Calculated properties

- aqueous [Y(C10H12N2O8)(H2O)2]⁻, dodecahedral, singlet, ligand bound by 2 amine N and 4 carboxyl O; ligand, in any protonation state: ethylenediaminetetraacetate: B3LYP-D4/C-PCM with no outer waters shortest bond length from Y to the ligand's carboxyl O 2.293 Å, longest bond length from Y to the ligand's carboxyl O 2.326 Å, bond length from Y to the ligand's amine N 2.595 Å, shortest bond length from Y to water 2.454 Å, longest bond length from Y to water 2.460 Å